Computed values

orthorhombic La2RhPdB2N2 (space group C222, No. 21)
functional: GGA-PBEsol
remark: doubtful: it relaxed to a cell whose proportions differ from the given one's by over 8%
DOS within ~0.4 eV of E_F: 0.307 states/eV per atom
relative energy E_rel (reference: P-4m2 ordering): -4.518 meV/atom

La4Y2Ge3Se3 (space group C2/m)
functional: r2SCAN+SOC
DOS within ~0.4 eV of E_F: 0.313 states/eV per atom

orthorhombic Cr2CN (space group Pmmn, No. 59)
functional: r²SCAN
DOS within ~0.4 eV of E_F: 0.512 states/eV per atom
relative energy E_rel (reference: P-6m2 ordering): 8.511 meV/atom

tetragonal Zr8In4Cd3Ga (space group I4/mmm, No. 139), under uniaxial strain of -1.5% in the [001] direction
functional: SCAN
DOS within ~0.4 eV of E_F: 0.672 states/eV per atom

orthorhombic NbSnSi6C4Ge4 (space group Amm2, No. 38)
functional: rSCAN
DOS within ~0.4 eV of E_F: 0.337 states/eV per atom

hexagonal KAuBa2Sb2 (space group P-6m2, No. 187)
functional: HSE
DOS within ~0.4 eV of E_F: 0.278 states/eV per atom

Sc5HfN5 (space group C2/m), at 6 GPa
functional: HSE
DOS within ~0.4 eV of E_F: 0.223 states/eV per atom

Pd8Pb2Bi (space group C2/m)
functional: GGA-PBEsol
DOS within ~0.4 eV of E_F: 0.539 states/eV per atom

orthorhombic SrRu2GeAs (space group Fmm2, No. 42), atomic ordering with I4mm symmetry
functional: r²SCAN
DOS within ~0.4 eV of E_F: 0.460 states/eV per atom

orthorhombic Cu2GeSe3 (copper germanium selenide) (space group Fdd2, No. 43)
functional: optB88-vdW
DOS within ~0.4 eV of E_F: 0.181 states/eV per atom

tetragonal Zn4Ag4Bi3Sb (space group I4mm, No. 107)
functional: HSE
remark: doubtful: it relaxed to a cell whose proportions differ from the given one's by over 8%
DOS within ~0.4 eV of E_F: 0.282 states/eV per atom

rhombohedral HfTa3Nb3C7 (space group R3m, No. 160), under 2.5 GPa pressure
functional: r²SCAN
DOS within ~0.4 eV of E_F: 0.297 states/eV per atom

triclinic ZrTa3Pt2Ge4 (space group P1, No. 1), P1 ordering, 50% unlike pairs
functional: GGA-PBEsol
DOS within ~0.4 eV of E_F: 0.428 states/eV per atom
relative energy E_rel (reference: Cm ordering): -2.565 meV/atom

ZrMo2SnSe8 (space group P2/m), at 4 GPa
functional: v2-sregTM
DOS within ~0.4 eV of E_F: 0.402 states/eV per atom

orthorhombic TiAg6Al5 (space group Cmmm, No. 65), ε_biax = +1.5% in the (001) plane
functional: GGA-PBEsol
DOS within ~0.4 eV of E_F: 0.443 states/eV per atom
ΔE vs. the undeformed cell: 0.314 meV/atom
average in-plane stress (σ_xx + σ_yy)/2 (tensile > 0): 0.307 GPa

tetragonal Fe2NiB (space group I-4, No. 82), under uniaxial strain of +3% in the [100] direction
functional: r²SCAN
DOS within ~0.4 eV of E_F: 0.645 states/eV per atom
spin polarization near E_F: -50.65 %
highest spin magnetic moment among all atomic sites: 2.792 μB
ΔE vs. the undeformed cell: 4.875 meV/atom
tension-positive uniaxial stress: 5.124 GPa

monoclinic Pt5Cu7 (space group Cm, No. 8), ε_biax = +1.5% in the (001) plane
functional: vdW-DF-C09
DOS within ~0.4 eV of E_F: 0.647 states/eV per atom

trigonal NbMoSe4 (space group P-3m1, No. 164), uniaxial [11-20] strain of +1.5%, laterally clamped
functional: HSE06+D3(BJ)
DOS within ~0.4 eV of E_F: 0.301 states/eV per atom

Ti3NbSi2 (space group Cmmm)
functional: GGA-PBEsol
DOS within ~0.4 eV of E_F: 0.636 states/eV per atom
relative energy E_rel (reference: Fmm2 ordering): 10.63 meV/atom

orthorhombic FeCo4Pt6Zn (space group Pmm2, No. 25)
functional: HSE
remark: doubtful: the cell isn't fully relaxed
DOS within ~0.4 eV of E_F: 0.252 states/eV per atom
spin polarization near E_F: -22.78 %
highest spin magnetic moment among all atomic sites: 3.681 μB

trigonal InAlWS6 (space group P-31c, No. 163)
functional: r2SCAN+rVV10
DOS within ~0.4 eV of E_F: 0.241 states/eV per atom

delta-dinickel silicide
functional: GGA-PBEsol
DOS within ~0.4 eV of E_F: 0.416 states/eV per atom

rhombohedral La2NiAlO6 (space group R-3, No. 148), magnetic moments reversed on every other (0001) plane
functional: GGA-PBEsol
DOS within ~0.4 eV of E_F: 0.242 states/eV per atom
highest spin magnetic moment among all atomic sites: 0.696 μB
energy with respect to the ferromagnetically initialized state: 11.09 meV per Ni atom

tetragonal Mg2GdAg (space group I4/mmm, No. 139), under 3 GPa pressure
functional: HSE
DOS within ~0.4 eV of E_F: 0.377 states/eV per atom
highest spin magnetic moment among all atomic sites: 7.384 μB

orthorhombic Ga3Al3N5As (space group Pmm2, No. 25)
functional: MGGAC
DOS within ~0.4 eV of E_F: 0.066 states/eV per atom

URh2Ge2 (space group I4/mmm), +0.8% uniaxial strain along [100]
functional: OFR2
DOS within ~0.4 eV of E_F: 0.879 states/eV per atom
highest spin magnetic moment among all atomic sites: 2.282 μB

Ni2In-type Mn2Sn, treated as non-magnetic
functional: WC
DOS within ~0.4 eV of E_F: 2.211 states/eV per atom

trigonal MoRuIrO6 (space group P-3m1, No. 164), under 6 GPa pressure
functional: rMS-RPBEl
remark: doubtful: the run may have ended in a false, metastable or unconverged electronic or spin state
DOS within ~0.4 eV of E_F: 0.653 states/eV per atom
highest spin magnetic moment among all atomic sites: 0.000 μB

tetragonal Pb9SnBi2 (space group P4/mmm, No. 123), fixed In9SnBi2 cell
functional: GGA-PBEsol
remark: doubtful: the k-mesh, or the interpolation on it, may be too coarse
DOS within ~0.4 eV of E_F: 0.464 states/eV per atom

monoclinic CsCr5Te8 (space group C2/m, No. 12), under 0.5 GPa pressure
functional: r²SCAN
DOS within ~0.4 eV of E_F: 0.230 states/eV per atom
spin polarization near E_F: 78.37 %
highest spin magnetic moment among all atomic sites: 3.381 μB

ScHf5N6 (space group C2/m), at 4 GPa
functional: r²SCAN
DOS within ~0.4 eV of E_F: 0.257 states/eV per atom

cubic LaAu3O4 (space group Pm-3n, No. 223)
functional: LDA (VWN)
DOS within ~0.4 eV of E_F: 0.314 states/eV per atom